DFT results

PBEsol run on Cr3Si-type Nb3Pt, vanadium incorporated on the Pt sublattice, 1 in 8 finished: electronic density of states near the Fermi level (within about 0.4 eV) = 0.995 states/eV per atom
HSE06 run on rhombohedral ordered W0.125Mo0.875 (No. 166) finished: electronic density of states near the Fermi level (within about 0.4 eV) = 0.454 states/eV per atom
N12 run on PtCu5Ni (P1) finished: electronic density of states near the Fermi level (within about 0.4 eV) = 0.474 states/eV per atom
r²SCAN run on HfAu5Zn4 (P4/mmm) finished: electronic density of states near the Fermi level (within about 0.4 eV) = 0.367 states/eV per atom
rVV10 run on trigonal Ta2W2S7Te (No. 156), neutral S vacancy defect (v_S) (site 5 of 7), 36-atom cell finished: electronic density of states near the Fermi level (within about 0.4 eV) = 0.342 states/eV per atom
r²SCAN run on monoclinic intermetallic Ca3YNi8 (No. 8), neutral Ca on the Ni site (Ca_Ni) (site 2 of 4), 36-atom cell finished: electronic density of states near the Fermi level (within about 0.4 eV) = 0.743 states/eV per atom
HSE06 run on TaPtCuZn (F-43m), Mn substituting for Pt, 1 in 8 finished: electronic density of states near the Fermi level (within about 0.4 eV) = 0.371 states/eV per atom
HSE06 run on trigonal Cs2BiF6 (cesium bismuth fluoride) (No. 164), neutral Cs vacancy defect (v_Cs), 27-atom cell (remark: doubtful: the average over energy may be far from the value at the Fermi level itself, and can even change the other way) finished: electronic density of states near the Fermi level (within about 0.4 eV) = 0.308 states/eV per atom
vdW-DF3-opt1 run on fluorite-type PtSn2, Zn incorporated on the Pt sublattice (Zn_Pt), 1 in 8 (remark: doubtful) finished: electronic density of states near the Fermi level (within about 0.4 eV) = 0.418 states/eV per atom
PBEsol run on antiperovskite Mn4N (No. 221), H incorporated on the N sublattice (H_N), 1 in 7 (remark: doubtful) finished: electronic density of states near the Fermi level (within about 0.4 eV) = 0.902 states/eV per atom, spin polarization near EF = 41.47 %
LDA run on tetragonal Ta5GaSi2 (tantalum gallium silicide) (No. 140), neutral Ta vacancy defect (v_Ta) (4-fold site), 32-atom cell finished: electronic density of states near the Fermi level (within about 0.4 eV) = 0.427 states/eV per atom
BEEF-vdW run on tetragonal intermetallic Y2CuGa (No. 123), Li incorporated on the Ga sublattice (Li_Ga), 1 in 8 finished: electronic density of states near the Fermi level (within about 0.4 eV) = 0.797 states/eV per atom